{"formula": "Y₂Si₂O₇ with an amorphous structure", "case": "reaction Si-O + NH3 → Si-NH2 + H-O of one molecule with one Si-O bond, at one 1.65 Å bond picked for a low product, with the attacked Si bonded to 4 O, and the leaving O to 1 Si and 2 Y at angles of 92° and 122° to the bond, at the transition state", "xc": "r2SCAN+rVV10", "remark": "a learned potential made the glass; other bonds change too", "distance of the departing oxygen atom from the attacked silicon atom [Å]": 2.08, "distance of the molecule's nitrogen atom from the attacked silicon atom [Å]": 1.84, "N(molecule)–H(transferred) distance [Å]": 1.04, "O···H distance (leaving atom to transferred atom) [Å]": 1.67}
{"formula": "aqueous-phase scission by H₃PO₄ of the In–O linkage in the [In(OH)₃–OSi(OH)₃]⁻ cluster representing a silicate of indium", "case": "3 further explicit waters, etchant at 1 mol/L, a path on which the metal first binds the new group", "xc": "ωB97M-V/SMD//B3LYP-D4", "remark": "this method missed its lab check; in ωB97M-V/SMD it lies below a neighboring minimum, so is no barrier from that side; includes the metal's uptake of water; the metal may hold too few waters; forms with a further bridge, which can be much lower, were left out", "G_rel of the 2nd TS (H transfer, 25 °C, reference: reactants at infinite separation) [kJ mol⁻¹]": -63.5}
{"formula": "niobium carbide", "sg": "Fm3̄m", "case": "Sn_Nb center", "xc": "PBEsol on r2SCAN geometries", "remark": "not checked against measurements; the ideal crystal is unstable in this method", "solution energy of Sn relative to bulk Sn and bulk Nb [eV]": 5.46}
{"formula": "a-HfO₂ functionalized with OH at 6.7 groups/nm²", "case": "intact adsorbed BMe3, coverage 0.84 per nm²", "xc": "r2SCAN on r2SCAN+rVV10 geometries", "remark": "one small patch, and a learned potential made the glass", "vacuum level with the adsorbate relative to that of the adsorbate-free surface [eV]": 0.66}
{"formula": "gaseous WF6(NHMe2)", "case": "name: (dimethylamine)hexafluorotungsten", "xc": "binary-encounter-Bethe (BEB) theory on G0W0 levels//ωB97X-D3(BJ)", "remark": "not checked against measurements", "Maxwellian EII rate coefficient at kT_e = 2 eV [m³/s]": 8.2e-17, "Maxwellian EII rate coefficient at kT_e = 3 eV [m³/s]": 1.2e-15, "Maxwellian EII rate coefficient at kT_e = 5 eV [m³/s]": 1.2e-14, "Maxwellian EII rate coefficient at kT_e = 10 eV [m³/s]": 9e-14}
{"formula": "Y(OH)F(H₂O)–OY(OH)₂(H₂O) + H₃O⁺(aq) (Y–O acid hydrolysis, Y₂O₃ cluster model)", "case": "3 further explicit waters, etchant at 1 mol/L, hydrolysis", "xc": "LC-ωPBE-D3(BJ)/SMD//B3LYP-D4", "remark": "this method missed its lab check; the change with temperature is unreliable; the metal has fewer neighbors than in many solids, so may react far more easily than its film; the metal may hold too few waters; ωB97M-V's barriers on metals are below measured ones; forms with a further bridge, which can be much lower, were left out", "log10 of the per-bond transition state theory rate in s⁻¹ at 80 °C in 1 M etchant": 5.9}
{"formula": "gas-phase dissociative electron attachment e⁻ + Ta(CH2SiMe3)Cl4 → Ta(CH2SiMe3)Cl3⁻ + Cl", "xc": "ωB97M-V//ωB97X-D3(BJ)", "remark": "not checked against measurements; a ground state's spin is unsure", "thermochemical threshold at 0 K [eV]": 2.32}
{"formula": "SiO2", "sg": "P3121", "case": "(11-20) surface, α-quartz structure, 17.2 Å slab, relaxed in the 1×1 cell, a corrugated cut whose sides interlock by 1.41 Å, with O outermost on both sides, on one of the slab's two faces, for the O atom 1.64 Å below the outermost atom", "xc": "r²SCAN", "remark": "may depend on the slab's thickness; the slab may have begun to change phase, so it may depend on the thickness; the clean faces are a reconstruction, which may need heat to form", "outward displacement from the ideal bulk position [Å]": 0.05, "lateral atomic relaxation from the bulk-truncated position [Å]": 0.14, "net Bader charge [e]": -1.61, "shortest oxygen-silicon distance [Å]": 1.62}
{"formula": "Si₃H₈* → SiH₃SiH₂SiH₂* + H* on Ni-precovered, Si-terminated NiSi₂(111) (15.6 Ni/nm²)", "case": "1.15 nm² cell", "xc": "RPBE//rev-vdW-DF2", "remark": "it binds differently on the clean surface", "ΔE_TS relative to the clean surface (gas-phase reference for both) [eV]": -2.71}
{"formula": "glassy InGaZnO₄", "case": "In atom (bonded to 6 O; to 5 O without the defect; 3.81 Å from the defect) at an O vacancy holding one H (charge -1; as H on metal; the missing O was bonded to 1 In, 1 Ga and 1 Zn; nearest metals Zn at 1.7 Å, In at 1.9 Å, Ga at 2.3 Å, Ga at 2.6 Å and Ga at 3.1 Å)", "xc": "HSE06 on r2SCAN geometries", "remark": "such values missed their lab check, which had only other elements; a learned potential made the glass; it may ionize in a larger cell; metals trap two of the electrons, and in HSE06 such forms are almost never as stable as charge +1", "quadrupole coupling constant C_Q of ¹¹⁵In [MHz]": 216}
{"formula": "hafnium", "sg": "P6₃/mmc", "case": "Ni solute", "xc": "RPBE on r2SCAN geometries", "remark": "the same calculation in r2SCAN missed its lab check on differences between solutes", "activation energy for vacancy-mediated diffusion at equilibrium, referenced to the most stable site [eV]": 2.78}
{"formula": "β-gallium oxide", "sg": "C2/m", "case": "Mg_Ga–Fe_Ga complex, charge 0, spin 2, on the Ga site with 6 O at a mean 2.00 Å and the Ga site with 6 O at a mean 2.00 Å, about C1 symmetry, nucleus: Fe with 6 O at 1.79 to 2.10 Å, part of the defect and with the most spin", "xc": "r2SCAN on HSE06 geometries", "remark": "transition-metal guests' couplings missed their lab check; the orbital term is left out, and may be large", "isotropic hyperfine constant a of iron-57 [MHz]": -14.0, "anisotropic ⁵⁷Fe hyperfine coupling constant b (A∥ = a + 2b) [MHz]": 3.38}